First-principles data

According to r²SCAN, monoclinic Rb2Cr3S4 (space group Cm, no. 8) (remark: the magnetic order is undecided) has a magnetic moment of 0.00 μ_B/atom.
According to GGA-PBE, ScTa4C5 (space group I4/m) has a magnetic moment of 0.00 μ_B/atom.
According to PBE0, RbLiAl2Se4 (space group Cc) has a magnetic moment of 0.00 μ_B/atom.
At the GGA-PBE level, D03 vanadium-gallium shows a magnetic moment of 0.00 μ_B/atom.